Formula  Space group  Functional  Result
CaInAlTe4  P4/nbm  DFT-PBEsol  directionally averaged hole effective mass (harmonic mean) 0.460 m₀; Voigt–Reuss–Hill shear modulus 15.47 GPa; modulus of elasticity (Hill average) 39.17 GPa; C11 40.87 GPa; C12 22.66 GPa
KLiGeF6  P312  DFT-r2SCAN  density 2.998 g cm⁻³; avg. NN distance rNN 1.922 Å; length of lattice vector a 5.108 Å; unit-cell edge length c 5.702 Å; ⟨d⟩ from the K site to its 6 NNs 2.640 Å
CdAl4P4Se  R3m  DFT-HSE06  length of lattice vector a 3.923 Å; unit-cell edge length c 49.12 Å; density 3.220 g cm⁻³; avg. NN distance rNN 2.396 Å
Sc2InYN4  P2/m  PET-OMAD-S (machine-learned potential)  compression modulus 182 GPa